Calculated properties

1. CsRbNbF6 (P-31c): hybrid DFT (HSE06) computed minimum direct energy gap 2.49 eV
2. V2IrAl (F-43m): DFT (r2SCAN) V-3d N(EF) per eV per V atom 0.79, Ir-5d N(EF) per eV per Ir atom 0.31, Al-3p N(EF) per eV per Al atom 0.090
3. monoclinic Mo2ZnO7 (P21): DFT (r2SCAN) B0 15 GPa
4. monoclinic SnMnTlCl5 (C2/c): r2SCAN+U+rVV10 largest magnetic moment from the spin density integrated over an atomic sphere 4.33 Bohr magnetons
5. thallium(I) nitrate-III: DFT (r2SCAN) B0 29 GPa [measured: bulk modulus 23.5 GPa]
6. monoclinic C12H7LaN2O7 (Cc): r2SCAN+rVV10 electron DOS effective mass 4.4 m0, effective density of states in the conduction band at room temperature 2.3e+20 cm^-3, energy of the next conduction band above the lowest one 0.36 eV, hole effective mass 11 m0, hole DOS effective mass 11 m0, valence band effective density of states Nv at room temperature 9.7e+20 cm^-3
7. orthorhombic Ag3Ho2CsTe5 (Cmcm): r2SCAN+rVV10 shifted to the HSE06 gap refractive index n (λ → ∞) 2.88, high-frequency dielectric constant 8.28, 589 nm refractive index 3.49, optical anisotropy Δn in the long-wavelength limit 0.150, Δn at 589 nm 0.217, direct absorption onset at α = 1 μm⁻¹ 2.11 eV
8. NbVO4 (P21/c): r2SCAN+U average Bader volume of Nb 8.8 Å³, average Bader volume of V 8.0 Å³, average Bader volume of O 12.5 Å³
9. orthorhombic iron oxyfluoride (FeOF) (Pmmn): r2SCAN+U+rVV10 shifted to the HSE06 gap refractive index along the a axis at 589 nm 2.01, real part of the refractive index for E ∥ b at 589 nm 2.33, refractive index nc at 589 nm 1.88
10. monoclinic Ce4N2Se3 (C2/c): DFT (r2SCAN) magnetization M 0.4 Bohr magnetons per atom
11. tetragonal Pb3BaBr4F4 (P4mm): hybrid DFT (HSE06) computed minimum direct energy gap 3.91 eV, computed band gap including spin-orbit coupling 3.53 eV, computed minimum vertical band gap in the presence of SOC 3.53 eV
12. trigonal Y2BaSe3 (P-3m1): r2SCAN+rVV10 Ba-5d N(EF) per eV per Ba atom 0.61, Y-4d N(EF) per eV per Y atom 0.70, Se-4p N(EF) per eV per Se atom 0.059
13. orthorhombic InNb12Sb3 (Pmmm): DFT (r2SCAN) unscreened plasma energy of the conduction electrons 2.47 eV, minimum Drude plasma frequency over polarization directions 2.36 eV, lowest bulk plasmon energy 19.97 eV, fraction of incident sunlight absorbed by an opaque specimen 40 %, T_lum (film thickness 10 nm) 17 %, hyperbolic spectral bandwidth Δ(ħω) 0.00 eV
14. monoclinic SrSiS3 (C2/m): DFT (r2SCAN) modulus of elasticity in shear 18.4 GPa, E-modulus 47.5 GPa, Poisson coefficient 0.29, ρ_calc 2.98 g/cm3, inverse volume compressibility 34.8 GPa, universal anisotropy index A^U 1.0
15. NiPS (P21/c): DFT (r2SCAN) Vzz at the Ni nucleus -0.74 ×10²¹ V/m², EFG asymmetry parameter η at the Ni site 0.42, Ni NQCC (absolute value) 2.91 MHz, highest zero-field quadrupole resonance frequency of the Ni nuclei 1.50 MHz, Vzz at the P nucleus 7.57 ×10²¹ V/m², EFG asymmetry parameter η at the P site 0.41
16. orthorhombic Ga3Fe5 (Cmmm): DFT (r2SCAN) average Bader volume of Fe 12.1 Å³, average Bader volume of Ga 13.8 Å³